r2SCAN predicts that the 99Ru Mössbauer spectrum of Na2RuCl6 (space group P21/c) has a ruthenium isomer shift referenced to metallic ruthenium of -0.39 mm/s, a ruthenium nuclear quadrupole coupling e²Qq of 1.57 mm/s, a zz component of the Ru electric-field-gradient tensor in its principal axis system of 20.3 ×10²¹ V/m² and an asymmetry parameter η of the Ru EFG tensor of 0.15. r2SCAN predicts that ruthenium-99 Mössbauer spectra of PRuSb (space group No. 14) has a ruthenium isomer shift referenced to metallic ruthenium of -0.29 mm/s, a ruthenium nuclear quadrupole coupling e²Qq of 0.19 mm/s, a zz component of the Ru electric-field-gradient tensor in its principal axis system of 2.40 ×10²¹ V/m² and an asymmetry parameter η of the Ru EFG tensor of 0.85.